Calculated properties

compound  case  theory  remark  bond length F-Si (to the adsorbate) [Å]
fluorine-terminated alpha-Al<sub>2</sub>O<sub>3</sub>(0001) with 15.3 bridging fluorine atoms per square nanometer  surface F atom (bonded to Si of the adsorbate; 2.2 Å above the adsorbate-free surface's top heavy atom) beside reacted SiH2 (turned into FH2Si (with F from the slab, on Al)), at a coverage of 0.73/nm²  r2SCAN+rVV10  other products may be lower  1.61